First-principles data

* K4BeP2 (R-3m), (11-20) surface, 13.8-Å-thick slab: WC calculated energy gap 0.19 eV